{"formula": "a-InGaZnO4 at a low density of 5.53 g/cm³", "case": "O atom (neighbours Ga at 1.83 Å (which has 4 O), Zn at 2.00 Å (5 O), In at 2.12 Å (4 O); 2.41 Å from the defect) at an O vacancy holding one H (charge 0; as H on metal; the missing O was bonded to 1 In and 2 Ga; nearest metals Ga at 1.7 Å, In at 2.3 Å, Ga at 2.5 Å, Ga at 3.5 Å and Zn at 3.6 Å)", "xc": "HSE06 on r2SCAN geometries", "remark": "a learned potential made the glass; it may ionize in a larger cell; this form is never the stable one in HSE06", "N_s↑ − N_s↓ in the atom's PAW sphere [electrons]": 0.006, "p contribution to the atom's net spin in its projector augmented-wave (PAW) sphere [electrons]": 0.050}